DFT-r2SCAN predicts that NaAlSe2 (C2) (-1.2% uniaxial strain along [010]) has a lattice parameter a of 6.014 Å, a b of 14.00 Å, a unit-cell parameter c of 6.954 Å, a volumetric mass density of 2.359 g/cm^3, a mean nearest-neighbour distance of 2.526 Å and a min. Al–1NN distance of 2.388 Å.
DFT-r2SCAN gives monoclinic CaCdAl8O14 (C2, monoclinic) (-0.75% uniaxial strain along [010]) a lattice parameter a of 12.76 Å, a b of 8.804 Å, a unit-cell parameter c of 5.438 Å, a volumetric mass density of 3.346 g/cm^3, a mean nearest-neighbour distance of 1.791 Å and a min. O–1NN distance of 1.723 Å.
DFT-r2SCAN gives rhombohedral Cu3NbSeTe3 (R3m, rhombohedral) a lattice parameter a of 8.279 Å, a unit-cell parameter c of 10.34 Å, a volumetric mass density of 6.052 g/cm^3 and a mean nearest-neighbour distance of 2.509 Å.
DFT-r2SCAN predicts that hexagonal VIrCo (P63/mmc, hexagonal) has a lattice parameter a of 4.039 Å, a unit-cell parameter c of 5.222 Å, a volumetric mass density of 13.60 g/cm^3 and a mean nearest-neighbour distance of 2.425 Å.